Computed values

We ran HSE06 on Ta_Nb in wolframite-type GaNbO4 (on 1 of 8 sublattice sites) and found that its unit-cell parameter a is 4.603 Å, its unit cell dimension b is 5.569 Å, its lattice constant c is 4.944 Å, its avg. dopant–NN distance (6 neighbors) is 1.990 Å and its change in cell volume per atom is 0.105 %.